We ran ωB97X-D3(BJ) on the transition state of the gas-phase reaction Hf(CH3O)3Cp + Si(OH)(CH3)(OSiH3)2 → Hf(OSi(CH3)(OSiH3)2)(CH3O)2Cp + CH3OH (singlet path; second reactant: a molecular model of a silanol beside a methyl; surface modeled: a low-k organosilicate) and found that its magnitude of the imaginary vibrational frequency is 715 1/cm and its Σq_Hirshfeld (atoms of reactant 1) is 0.10 e.